DFT results

Q: What does r2SCAN+rVV10//rev-vdW-DF2 give for ScCl$_3$* on Al/Sc-terminated Al$_3$Sc(111) precovered with 10.3 H*/nm² (1.16 nm² cell) (remark: the same calculation in rev-vdW-DF2 missed its lab check on clean surfaces)?
A: The adsorption energy, with more negative values meaning stronger binding is -2.51 eV and the ΔΔE_ads vs. clean surface (positive = weaker binding) is 0.61 eV.

Q: What does PBEsol + a wind-force scattering model give for the impurity-diffusion jump of one zinc atom into a neighboring silver vacancy in Ag (Fm$\bar{3}$m) (2.9 Å jump with fractional vector 0, 0.5, 0.5) (remark: the same calculation in r2SCAN missed its lab check)?
A: The electromigration wind-force coefficient K, Z*$_{wind}$ × ρ, with j parallel to the jump vector (negative = force in the direction of electron flow) is -146 uOhm cm.

Task: estimate the r2SCAN+rVV10 result for the band of the umbrella of CH3 bonded to Al (2 modes per cell) at the reacting site after the step Si-H* + AlMe3 → Si-AlMe2* + CH4 on H/Si(100)-(2×1) at 1 ML coverage (one H on each dimerized Si) (1.2 nm² cell) (remark: the product may have lower forms).
Answer: lower end of the band's harmonic frequency range 1198 1/cm and max. harmonic freq. in the band 1203 1/cm

Q: What does transition-state theory on r2SCAN+rVV10 give for the ligand transfer F* + SiHCl(CH3)2 → Cl* + SiHF(CH3)2, which hands Cl to a top Hf atom (originally bonded to 5 F and 3 O) on fluorinated monoclinic HfO2(-111), with 18.3 F per nm² (1.31 nm² cell) (remark: this method missed its lab check on barriers; a lower path may exist; the starting site has a lower form; the surface is metastable, as it has a lower form)?
A: The log10 r (r in s⁻¹ per free site) from the gas phase at 1 Torr, 150 °C is -12.6, the log10 r (r in s⁻¹ per free site) from the gas phase at 1 Torr, 250 °C is -10.1, the log10 r (r in s⁻¹ per free site) from the gas phase at 1 Torr, 350 °C is -8.4, the log10 of the kinetic constant in s⁻¹ for the adsorbed molecule passing over the barrier at 150 °C is -7.3, the log10 of the kinetic constant in s⁻¹ for the adsorbed molecule passing over the barrier at 250 °C is -3.5 and the log10 of the kinetic constant in s⁻¹ for the adsorbed molecule passing over the barrier at 350 °C is -0.9.

Q: What does HSE06+rVV10 on r2SCAN+rVV10 geometries give for single Au atom on free-standing monolayer 1H-WSe$_2$ with one Se of the top layer substituted by O (remark: the same calculation in r2SCAN+rVV10 missed its lab check)?
A: The binding energy at the most stable site, relative to the free atom (positive = bound) is 0.77 eV, the E$_{TS}$ − E$_{free}$ atom for penetration through the sheet is 3.11 eV, the energy at the global minimum site vs. adatom on the pristine sheet is 0.04 eV and the transition-state energy for passing through the sheet, relative to an adatom on the pristine sheet is 3.92 eV.

Task: estimate the binary-encounter-Bethe (BEB) theory on Hartree-Fock orbitals with an ωB97M-V threshold result for gaseous RuO (name: ruthenium monoxide) (remark: not checked against measurements; Hartree-Fock's electronic state may differ from DFT's).
Answer: Maxwellian electron-impact ionization rate coefficient at T$_e$ = 2 eV 2.8e-16 m³/s, Maxwellian electron-impact ionization rate coefficient at T$_e$ = 3 eV 2e-15 m³/s, Maxwellian electron-impact ionization rate coefficient at T$_e$ = 5 eV 1.1e-14 m³/s and Maxwellian electron-impact ionization rate coefficient at T$_e$ = 10 eV 5.2e-14 m³/s

Q: What does RPBE//rev-vdW-DF2 give for C$_6$H$_6$* on Si-terminated C54-TiSi$_2$(111) (remark: the same calculation in rev-vdW-DF2 missed its lab check)?
A: The adsorption energy, with more negative values meaning stronger binding is 0.22 eV and the formation energy with CH$_4$(g) and H$_2$(g) as reference states is 7.22 eV.

Q: What does r2SCAN meta-GGA give for heavily Al-doped Si$_3$Ge (P-4m2) with 1.56% substitution on the Ge sublattice (1.9×10²⁰ cm⁻³) (ordered alloy, periodic array of neutral dopants, at the undoped r2SCAN lattice, no spin-orbit coupling) (remark: the same calculation in HSE06 missed its lab check)?
A: The computed shift in band-gap energy when the undoped host is given as many holes, balanced by a uniform negative background charge is 0.004 eV, the m*$_h$,opt of the undoped host at matched carrier density with jellium compensation is 0.315 m_0 and the unscreened free-carrier plasma energy of the dopant-free host under p-type jellium doping to the same carrier concentration is 0.908 eV.

Task: estimate the LAK on r2SCAN geometries result for an O atom (bonded to 2 In and 1 Ga; 3.18 Å from the defect) at an O vacancy (charge +2; the missing O was bonded to 3 In and 1 Ga; nearest metals Ga at 2.0 Å, In at 2.3 Å, In at 2.5 Å, In at 2.7 Å and In at 3.3 Å) in amorphous InGaO_x (In/Ga = 1/1) (remark: such values missed their lab check; a learned potential made the glass).
Answer: ¹⁷O quadrupolar coupling constant C_Q 5.34 MHz

Task: estimate the DFT (PBEsol) result for the Σ9 (221)[1-10] symmetric tilt grain boundary in fluorite NiSi2 (remark: not checked against measurements).
Answer: GBE (grain boundary energy) 0.774 J m⁻²

Q: What does r2SCAN meta-GGA give for amorphous indium-gallium-zinc oxide with a cation ratio of In:Ga:Zn = 2:3:1 (remark: a learned potential made the glass)?
A: The fraction of 2-fold coordinated O atoms is 1 %, the fraction of 3-fold coordinated O atoms is 64 %, the fraction of 4-fold coordinated O atoms is 35 % and the fraction of 5-fold coordinated O atoms is 0 %.

Q: What does DLPNO-CCSD(T)/CBS//B3LYP-D4 plus ωB97M-V/SMD solvation give for the aqueous cleavage of the Si-H bond of SiH(SiH3)2-H (a cluster model of silicon) by F⁻ (2 further explicit waters, etchant at 1 mol/L, associative path) (remark: this method missed its lab check)?
A: The relative Gibbs energy of the pre-reactive complex (25 °C, separated reactants as zero) is 31.1 kJ mol⁻¹, the Gibbs free energy change at 25 °C from the separated reactants to transition state 1 (Si-F bond-forming step) is 57.0 kJ mol⁻¹, the Gibbs energy of the addition intermediate at 25 °C measured from the isolated reactants is 47.7 kJ mol⁻¹, the Gibbs free energy ΔG at 25 °C of the second transition state, in which the Si–H bond breaks and hydrogen is transferred, referenced to infinitely separated reactants is 118.6 kJ mol⁻¹ and the free energy of the product complex with respect to the isolated reactants at 25 °C is -9.9 kJ mol⁻¹.